First-principles data

The etch step (*N)2(*NH)HfF + H2O(g) → (*N)2HfF(OH)···*NH2 (H2O adding across the Hf-N back bond (to *NH); Hf in place of the reacting Si atom; the site also has a dative bond to *NH) on β-phase Si3N4 (0001) surface functionalized with NH2 at 6.0 groups/nm² and NH at 6.0 groups/nm² (A_cell = 1.50 nm²) was studied in r2SCAN+rVV10, where its ΔE_ZPE, adsorbed reactant to TS equals -0.10 eV, its ZPE(TS) − ZPE(separated reactants) equals 0.04 eV, its ZPE correction to the reactant adsorption energy equals 0.14 eV and its ΔZPE of reaction, from isolated reactants to product equals 0.15 eV.

Cl bound to the Ni vacancy in nickel monoaluminide (NiAl) (space group Pm-3m) (8 Al and 6 Ni around the chlorine atom) was studied in r²SCAN, where its shortest Cl-Al interatomic distance equals 2.58 Å, its shortest Cl-Ni interatomic distance equals 2.97 Å and its off-center displacement of Cl from the vacancy at the nearest ideal Ni site equals 0.00 Å.

Within LAK, In2 Li1 Ru1 (space group Fm-3m) (geometry optimized at the r²SCAN level) is found to have a mean Fermi velocity v_F of 7.51 ×10⁵ m/s.

Within r²SCAN, an In atom (neighbours O at 2.10, 2.12, 2.16, 2.18 and 2.26 Å; nearest metal Zn at 2.88 Å; 2.52 Å from the defect) at an O vacancy (charge +1; the missing O was bonded to 3 In; nearest metals In at 2.1 Å, In at 2.3 Å, In at 2.5 Å, Ga at 3.2 Å and Zn at 3.6 Å) in underdense amorphous InGaZnO4 of density 4.75 g/cm³ (remark: not checked against measurements; a learned potential made the glass; it may ionize in a larger cell; this method's Ga and In couplings were 30 to 70% too small in two measured radicals; the isotropic part lacks core polarization; this form is never the stable one in HSE06) is found to have an isotropic hyperfine parameter a for In-115 of 728 MHz, a ¹¹⁵In HFCC (smallest-magnitude principal component) of 720 MHz, a ¹¹⁵In HFCC (intermediate-magnitude principal component) of 722 MHz and a largest-magnitude principal value of the ¹¹⁵In hyperfine tensor of 741 MHz.

Within r2SCAN+rVV10, the etch step (*O)SiF3 + HBr(g) → *OH + SiBrF3(g) (HBr breaking the last Si-O back bond; once the site has reacted with 2 HF) on amorphous SiO2 with 4.1 OH per nm² (at the Si that starts bonded to F at 1.56, F at 1.57, F at 1.57 and O at 1.60 Å, whose 1.60 Å bond breaks, 1.45 nm² cell) (remark: one patch of a glass that a learned potential made; one site of one small amorphous model; the surface is metastable, as it has a lower form) is found to have a calculated band gap of the thin slab before the reaction step, including surface states of 6.43 eV, a calculated energy gap E_g of the thin slab with its surface states at the transition state of 5.22 eV and a calculated electronic gap of the thin product slab (surface states included, no gas-phase products present) of 6.25 eV.

An In atom (neighbours O at 2.08, 2.18, 2.20, 2.31 and 2.34 Å; H at 1.81 Å; nearest metal Ga at 3.10 Å; 1.81 Å from the defect) at an O vacancy holding one H (charge +1; as H on metal; the missing O was bonded to 3 In; nearest metals In at 2.0 Å, In at 2.2 Å, In at 2.5 Å, Ga at 3.4 Å and In at 3.4 Å) in amorphous In-Ga-O with In:Ga = 1:1 was studied in r²SCAN (remark: such values missed their lab check, which had only other elements; a learned potential made the glass), where its C_Q (e²qQ/h) of ¹¹⁵In equals -206 MHz and its asymmetry η_Q of the quadrupole coupling tensor equals 0.54.

the aqueous oxidation of the Si-H bond of Si(BH3⁻)(SiH3)(OH)-H (a cluster model of silicon with boron) by H2O2 (one-step oxidation, [etchant] = 1 M, 3 extra explicit H2O) was studied in ωB97M-V/SMD//B3LYP-D4 (remark: this method missed its lab check; probably too high, as this functional overestimates saddles with a long O-O bond), where its electronic energy of the transition state relative to the separated reactants (Si-O forms, H-O forms, Si-H breaks, O-O breaks and 4 H transfers) equals 93.0 kJ/mol.

Within HSE06 (partly with r2SCAN force constants) + T-matrix and Boltzmann transport, a Ge-on-Al substitution in α-aluminum oxide (q = -1, defect density 1×10²⁰ cm⁻³, without phonon-carrier scattering, orientational average) (remark: the same calculation in r2SCAN missed its lab check on dopants that give free carriers; the defect's scattering is probably a little low) is found to have a suppression of the phonon thermal conductivity at room temperature of 27 % and an added lattice thermal resistivity Δ(1/κ_L) at room temperature of 10 m K/kW.

Within r2SCAN on r2SCAN+rVV10 geometries, one H2 molecule in a-SiCN:H with 21 at.% H (modeled as Si46N32C26H28) (bottleneck of a single cell, ring of 6 Si + 4 C + 2 N, center 1.34 Å from nearest unperturbed host atom, min. contact H–H 1.66 Å) (remark: not checked against measurements; the glass is a bond-switching model; for the intact gas, which may also react with the glass) is found to have a percolation barrier for permeation through the glass, measured from the free gas of 1.77 eV and an activation energy for diffusion, from the most stable site to the top of the easiest path through the glass of 1.83 eV.

Within r2SCAN+rVV10, the reaction RuCpEt(CO)2 → C9H9O2Ru* + H* (by C-H scission; RuCpEt(CO)2 = dicarbonyl(cyclopentadienyl)(ethyl)ruthenium) at a full inhibitor layer of acetic acid (bound by AcOH → C2H3O2* + ½ H2; 7.6 per nm²), less one molecule per cell, on bare Ru(0001) (1.57 nm² cell) (remark: not checked against measurements) is found to have a TS energy relative to separated reactants of 0.68 eV, an activation barrier from the adsorbed state of 1.19 eV and a change in transition-state energy on inhibition, inhibited minus uninhibited, most favourable site on each surface of 3.72 eV.

Within LAK + Landauer transport, the Σ29 (423)[11-2] symmetric tilt grain boundary in bcc Mo (remark: the same calculation in r2SCAN missed its lab check) is found to have a resistance–area product (RA) of 0.881 fΩ m², a 1 − T̄ (T̄ = mean electron transmission probability) of 50.3 % and a Landauer conductance per unit cross-sectional area of 0.5717 ×10¹⁵ S/m².

hydrogen interstitial (H_i) in amorphous Ga-Zn oxide with Ga:Zn = 2:1 (+1 charge state, Ga–OH–Zn hydroxyl, d(Ga–O) = 1.84 Å, d(Zn–O) = 2.00 Å, d(H···O) = 2.16 Å to the next O) was studied in r²SCAN (remark: a learned potential made the glass; this method's wavenumbers just missed their lab check), where its harmonic vibrational frequency of the O-H stretch equals 3600 1/cm, its d_O-H equals 0.973 Å and its QTAIM charge of H equals 0.63 e.

sulfur at a Σ = 19 (331)[1-10] symmetrical tilt boundary in an fcc copper bicrystal (most stable site, solute coverage of 1 atom per 1.11 nm²) was studied in r²SCAN, where its minimum S-Cu distance from the solute equals 2.19 Å, its Bader partial charge of the S impurity atom equals -0.82 e and its S solute Voronoi volume equals 10.3 Å3.

Within r²SCAN, Si3Ge (P-4m2) with Sb on 6.25% of the Ge sites (7.5×10²⁰ cm⁻³) (ordered alloy, periodic array of neutral dopants, at the undoped r2SCAN lattice, no spin-orbit coupling) (remark: not checked against measurements) is found to have a relative band velocity at E_F (doped/undoped, with the dopant-array band-folding correction) of 1, an unfolded spectral weight at the Fermi level of 99 %, a Sb contribution to the band at the Fermi level of 4.2 % and a replaced-atom character of the undoped band at the Fermi surface of 1.7 %.

polar Pca2₁ ZrO2 containing Cd on 3.12% of cation sites together with compensating O-site vacancies on 1.56% of O sites (zero stress, single Zr31CdO63 SQS, single domain, axis 1 ∥ long axis, axis 3 ∥ P (fluorite reference)) was studied in r2SCAN+rVV10 (remark: not checked against measurements), where its d33 equals -2.2 pm/V, its d31 equals -1.8 pm/V, its d32 equals -3.6 pm/V, its d15 equals -2.4 pm/V, its d24 equals 8.4 pm/V and its d33,f of a substrate-clamped film along the c axis equals -3.96 pm/V.

Within LAK on r2SCAN geometries, a Zn atom (neighbours O at 1.87, 1.94, 2.04 and 2.28 Å; nearest metal Zn at 2.84 Å; 3.22 Å from the defect) at an O vacancy (charge +1; the missing O was bonded to 1 Ga and 2 Zn; nearest metals Ga at 1.5 Å, Zn at 2.1 Å, Zn at 2.2 Å, Ga at 2.9 Å and Ga at 3.2 Å) in amorphous Ga-Zn-O with Ga:Zn = 1:1 (remark: a learned potential made the glass; this form is never the stable one in HSE06) is found to have a s-projected atomic spin population (PAW sphere) of 0.003 electrons, a p spin population ρ_p inside the atom's PAW sphere of 0.002 electrons and a d-orbital spin population in the atom's PAW sphere of 0.001 electrons.